Simulation summary

Q: What does r²SCAN+rVV10 give for trigonal SnCaBaCl₆ (space group P3̄1c)?
A: The nearest neighbours (Ca–Cl) is 2.73 Å, the nearest neighbours (Sn–Cl) is 2.83 Å and the nearest neighbours (Ba–Cl) is 3.07 Å.

Task: estimate the DFT-r2SCAN result for Y2Fe3Ga9 (space group Cmcm).
Answer: nearest neighbours (Fe–Ga) 2.50 Å and nearest neighbours (Y–Ga) 2.98 Å

Q: What does r²SCAN+U give for Ba2LaWO6 (space group P21/c)?
A: The nearest neighbours (W–O) is 1.93 Å, the nearest neighbours (La–O) is 2.34 Å and the nearest neighbours (Ba–O) is 2.73 Å.

Q: What does DFT-r2SCAN give for cubic ZnCuMgSc (space group F4̄3m)?
A: The nearest neighbours (Mg–Cu) is 2.79 Å, the nearest neighbours (Sc–Cu) is 2.79 Å and the nearest neighbours (Sc–Zn) is 2.79 Å.

Q: What does DFT-r2SCAN give for trigonal Ni₂CaAs₂ (space group P3̄m1)?
A: The nearest neighbours (Ni–As) is 2.28 Å and the nearest neighbours (Ca–As) is 2.97 Å.

Task: estimate the DFT-r2SCAN result for orthorhombic Pd₃Y₂Ge₅ (space group Ibam).
Answer: nearest neighbours (Pd–Ge) 2.40 Å and nearest neighbours (Y–Ge) 3.01 Å

Task: estimate the DFT-r2SCAN result for orthorhombic Ga₅InLa₁₂ (space group Immm).
Answer: nearest neighbours (Ga–Ga) 2.59 Å, nearest neighbours (La–Ga) 3.07 Å and nearest neighbours (La–In) 3.56 Å

Q: What does DFT-r2SCAN give for hexagonal Sn₂Al₃PtY₃ (space group P6̄2m)?
A: The nearest neighbours (Pt–Al) is 2.69 Å, the nearest neighbours (Y–Pt) is 2.90 Å and the nearest neighbours (Al–Sn) is 2.91 Å.